Ni$_5$Sn$_4$Sr$_2$ (C2/m, no. 12)
functional: r2SCAN
electronic DOS at the Fermi energy: 0.46 per eV per atom

AgCrTe$_4$ (P2/m, no. 10)
functional: r2SCAN+rVV10
electronic DOS at the Fermi energy: 0.29 per eV per atom

AgBa$_2$Ga$_3$Pd$_4$ (P-4m2, no. 115)
functional: r2SCAN
electronic DOS at the Fermi energy: 0.46 per eV per atom

rhombohedral EuZrP₂ (R3̄m)
functional: r2SCAN
electronic DOS at the Fermi energy: 0.49 per eV per atom

FePd2Au (P4/mmm)
functional: r2SCAN
electronic DOS at the Fermi energy: 0.32 per eV per atom

AlMoNi$_6$ (P4/mmm, no. 123)
functional: r2SCAN
electronic DOS at the Fermi energy: 0.81 per eV per atom

Hf$_3$Ir$_5$ (Cmmm, no. 65)
functional: r2SCAN
electronic DOS at the Fermi energy: 0.44 per eV per atom

CuHf$_2$Ir (P2$_1$/m, no. 11)
functional: r2SCAN
electronic DOS at the Fermi energy: 0.47 per eV per atom

PPtSc (P-6m2, no. 187)
functional: r2SCAN
electronic DOS at the Fermi energy: 0.37 per eV per atom

CrSb$_3$Y (Pbcm, no. 57)
functional: r2SCAN
electronic DOS at the Fermi energy: 0.39 per eV per atom

Co$_2$Ge$_2$U (I4/mmm, no. 139)
functional: r2SCAN
electronic DOS at the Fermi energy: 0.49 per eV per atom

Pt$_4$Sc$_3$Si$_4$ (Immm, no. 71)
functional: r2SCAN
electronic DOS at the Fermi energy: 0.32 per eV per atom